DFT results

With DFT-PBE, we obtain for SnCs4PI3 [P-6m2, #187] an E_form of -1.1 eV per atom.
Calculations on PbRuS4 [Cmmm, #65] (at 2.5 GPa) with DFT (LDA) yield a density of electronic states g(E) within roughly 0.2 eV on either side of the Fermi level of 0.928 states/eV per atom.
Calculations on MgZnTe2 [P-4m2] with PET-MAD-S 1.6+D3(BJ) (machine-learned potential) yield an atomic volume of 30 Å³/atom.
Calculations on SnTiSr2O6 [P4mm, #99] (+2.25% biaxial strain in the (001) plane, other dimensions held) with rigid-ion Morse (force field) (remark: doubtful) yield a strain energy of 14.20 meV/atom and an avg. in-plane stress (+ = tension) of 7.447 GPa.
Calculations on Mn2HfSr3O9 [P-3m1, #164] with PBE+U yield an E_form of -2.9 eV per atom.
Calculations on Ge2SiC [P-6m2, #187] (at 1.5 GPa) with DFT (LDA) (remark: without LO-TO splitting) yield a maximum zone-center phonon frequency (no LO-TO splitting) of 510 cm-1.
With DFT-PBEsol, we obtain for LuTaO4 [Cmmm] (remark: doubtful) a m_h* (harmonic average over directions) of 3.167 mₑ.
Calculations on TaV2ZrSi8 [C222, #21] with PET-OMat-S (machine-learned potential) (remark: without LO-TO splitting) yield a maximum zone-center phonon frequency (no LO-TO splitting) of 449 cm-1.